Within transition-state theory on r2SCAN+rVV10, the reaction Ru(EtCp)2 → Ru(EtCp)* + EtCp* (Ru(EtCp)2 = bis(ethylcyclopentadienyl)ruthenium) at a full inhibitor layer of butanethiol (bound by BuSH → C4H9S* + ½ H2; 6.1 per nm²) on bare Co(0001) surface (cell footprint 1.47 nm², gas pressure set to 10 Pa) (remark: not checked against measurements; a surface atom is drawn up, over an unknown barrier; from a constrained structure, not a true saddle; the top may be a constrained point on the way into the layer; with estimated vibrations) is found to have a log10 of the prefactor of the reaction from the adsorbed state in s⁻¹ (250 °C) of 13.1 and a log10 of the rate constant of the reaction from the adsorbed state in s⁻¹ (250 °C) of -32.9.
Within transition-state theory on r2SCAN+rVV10, the reaction [C6H5S]* + MoO2Cl2 → Cl* + [C6H5S]MoO2Cl at a full inhibitor layer of benzenethiol (bound by PhSH + NH2* → C6H5S* + NH3; 3.4 per nm²), less one molecule per cell, on amorphous Si₃N₄ surface with 4.3 NH₂ nm⁻² and 4.3 NH nm⁻² (cell footprint 1.16 nm², gas pressure set to 10 Pa) (remark: not checked against measurements; its edge-sharing tetrahedra may be unusually reactive; one patch of a glass that a learned potential made; the slab has a lower form; with estimated vibrations) is found to have a log10 of the prefactor of the reaction from the adsorbed state in s⁻¹ (400 °C) of 13.2 and a log10 of the rate constant of the reaction from the adsorbed state in s⁻¹ (400 °C) of -3.2.
The reaction [C6H6N]* + Ru(dmbd)(CO)3 → [C6H6N]Ru(dmbd)(CO)2* + CO (Ru(dmbd)(CO)3 = tricarbonyl(2,3-dimethylbutadiene)ruthenium) at a full inhibitor layer of aniline (bound by aniline → C6H6N* + ½ H2; 4.5 per nm²) on bare TiN(100) (1.78 nm² cell, gas at 10 Pa) was studied in transition-state theory on r2SCAN+rVV10 (remark: not checked against measurements; from a constrained structure, not a true saddle; its electronic state is in doubt; with estimated vibrations), where its log10 of the prefactor of the reaction from the adsorbed state in s⁻¹ (250 °C) equals 11.1 and its log10 of the rate constant of the reaction from the adsorbed state in s⁻¹ (250 °C) equals -34.3.
Within transition-state theory on r2SCAN+rVV10, the reaction O-[C3H9Si]* + Hf(MeCp)2Me2 → O-Hf(MeCp)2Me* + [C3H9Si]Me (Hf(MeCp)2Me2 = dimethylbis(methylcyclopentadienyl)hafnium) at a full inhibitor layer of (dimethylamino)trimethylsilane (bound by SiMe3(NMe2) + H* → SiC3H9* + C2H7N; 2.8 per nm²) on amorphous SiO2 with 4.1 OH per nm² (1.45 nm² cell, gas at 10 Pa) (remark: not checked against measurements; a higher saddle may lie on the way; one patch of a glass that a learned potential made; the slab has a lower form; with estimated vibrations) is found to have a log10 of the prefactor of the reaction from the adsorbed state in s⁻¹ (250 °C) of 12.2 and a log10 of the rate constant of the reaction from the adsorbed state in s⁻¹ (250 °C) of -18.1.
The reaction Hf(NEtMe)4 → Hf(NEtMe)3* + NEtMe* (Hf(NEtMe)4 = tetrakis(ethylmethylamido)hafnium) at a full inhibitor layer of 3-hexyne (bound by hexyne → C6H9* + ½ H2; 3.4 per nm²) on bare W(110) surface (cell footprint 1.48 nm², gas pressure set to 10 Pa) was studied in transition-state theory on r2SCAN+rVV10 (remark: not checked against measurements; from a constrained structure, not a true saddle; with estimated vibrations), where its log10 of the prefactor of the reaction from the adsorbed state in s⁻¹ (250 °C) equals 9.6 and its log10 of the rate constant of the reaction from the adsorbed state in s⁻¹ (250 °C) equals -44.8.
Within transition-state theory on r2SCAN+rVV10, the reaction Mo(MeCp)(CO)2(NO) → Mo(MeCp)(CO)(NO)* + CO (Mo(MeCp)(CO)2(NO) = dicarbonyl(methylcyclopentadienyl)(nitrosyl)molybdenum) at a full inhibitor layer of bis(dimethylamino)dimethylsilane (bound by SiMe2(NMe2)2 + H* → SiC4H12N* + C2H7N; 1.8 per nm²) on a-Al₂O₃ (7.2 OH/nm²) (cell footprint 1.11 nm², gas pressure set to 10 Pa) (remark: not checked against measurements; an unconfirmed saddle; one patch of a glass that a learned potential made; the slab has a lower form; with estimated vibrations) is found to have a log10 of the prefactor of the reaction from the adsorbed state in s⁻¹ (250 °C) of 11.3 and a log10 of the rate constant of the reaction from the adsorbed state in s⁻¹ (250 °C) of -7.7.
Within transition-state theory on r2SCAN+rVV10, the reaction Ru(dmbd)(CO)3 → C9H9O3Ru* + H* (by C-H scission; Ru(dmbd)(CO)3 = tricarbonyl(2,3-dimethylbutadiene)ruthenium) at a full inhibitor layer of acetylacetone (enol) (bound by Hacac → C5H7O2* + ½ H2; 2.5 per nm²), less one molecule per cell, on bare Ru(0001) surface (cell footprint 1.57 nm², gas pressure set to 10 Pa) (remark: not checked against measurements; the inhibitors move aside, over an unknown barrier; with estimated vibrations) is found to have a log10 of the prefactor of the reaction from the adsorbed state in s⁻¹ (250 °C) of 13.1 and a log10 of the rate constant of the reaction from the adsorbed state in s⁻¹ (250 °C) of 9.2.
The reaction [C2F3O2]* + HfCl4 → Cl* + [C2F3O2]HfCl3* at a full inhibitor layer of CF3COOH (bound by CF3COOH → C2O2F3* + ½ H2; 6.1 per nm²), less one molecule per cell, on bare Cu(111) surface (cell footprint 1.48 nm², gas pressure set to 10 Pa) was studied in transition-state theory on r2SCAN+rVV10 (remark: not checked against measurements; from a constrained structure, not a true saddle; the top may be a constrained point on the way into the layer; with estimated vibrations), where its log10 of the prefactor of the reaction from the adsorbed state in s⁻¹ (250 °C) equals 13.6 and its log10 of the rate constant of the reaction from the adsorbed state in s⁻¹ (250 °C) equals 9.5.